Simulation summary

Bi2TeS2 (R3m), temperature: 900, bands: hse06, carriers: holes, doping: 19 by AMSET without the carriers' screening of phonons (r2SCAN's bands fitted to HSE06's, with spin-orbit coupling) -> Seebeck coefficient calculated with AMSET at 900 K and a hole concentration of 10¹⁹ cm⁻³ 29 μV/K, maximum p-type power factor at 900 K from AMSET 14.2 μW/(cm K²), (S²σ)_max for hole doping along the highest-PF axis (AMSET, T = 900 K) 15.9 μW/(cm K²), AMSET peak σS² along the most favorable axis divided by σS² along the least favorable axis at equal p-type doping and 900 K 1.4, figure of merit zT at 900 K and optimal hole doping, using an assumed value of κ_l 0.68
Sn2Sb2Se5 (P-3m1), temperature: 900, bands: hse06, carriers: holes, doping: 19 by AMSET without the carriers' screening of phonons (r2SCAN's bands fitted to HSE06's, with spin-orbit coupling) -> Seebeck coefficient calculated with AMSET at 900 K and a hole concentration of 10¹⁹ cm⁻³ 126 μV/K, maximum p-type power factor at 900 K from AMSET 19.6 μW/(cm K²), (S²σ)_max for hole doping along the highest-PF axis (AMSET, T = 900 K) 23.5 μW/(cm K²), AMSET peak σS² along the most favorable axis divided by σS² along the least favorable axis at equal p-type doping and 900 K 2.0, figure of merit zT at 900 K and optimal hole doping, using an assumed value of κ_l 1.18
LiMoO2 (P-1), temperature: 900, bands: hse06, carriers: holes, doping: 19 by AMSET without the carriers' screening of phonons (r2SCAN's bands fitted to HSE06's, with spin-orbit coupling) -> Seebeck coefficient calculated with AMSET at 900 K and a hole concentration of 10¹⁹ cm⁻³ 640 μV/K, maximum p-type power factor at 900 K from AMSET 5.8 μW/(cm K²), (S²σ)_max for hole doping along the highest-PF axis (AMSET, T = 900 K) 16.8 μW/(cm K²), AMSET peak σS² along the most favorable axis divided by σS² along the least favorable axis at equal p-type doping and 900 K 85.8, figure of merit zT at 900 K and optimal hole doping, using an assumed value of κ_l 0.47
lanthanum gold bismuth arsenide La3Au3Bi3As (R3c), temperature: 900, bands: hse06, carriers: holes, doping: 19 by AMSET without the carriers' screening of phonons (r2SCAN's bands fitted to HSE06's, with spin-orbit coupling) -> Seebeck coefficient calculated with AMSET at 900 K and a hole concentration of 10¹⁹ cm⁻³ -57 μV/K, maximum p-type power factor at 900 K from AMSET 40.9 μW/(cm K²), (S²σ)_max for hole doping along the highest-PF axis (AMSET, T = 900 K) 42.7 μW/(cm K²), AMSET peak σS² along the most favorable axis divided by σS² along the least favorable axis at equal p-type doping and 900 K 1.1, figure of merit zT at 900 K and optimal hole doping, using an assumed value of κ_l 1.74